r²SCAN ΔSCF on r²SCAN+rVV10 geometries predicts that a surface Ti atom (bonded to 5 N, and to F of the adsorbate; 0.1 Å below the adsorbate-free surface's top heavy atom; one of 4 alike) beside intact adsorbed SiF4 on pristine TiN (100) facet (at a coverage of 0.86/nm²) (remark: its lab check passed, but had no case like this; its calibration, in a metal, may not carry over) has a Ti 2p3/2 binding energy (referenced to the Fermi level, calibrated to one measured line) of 454.80 eV.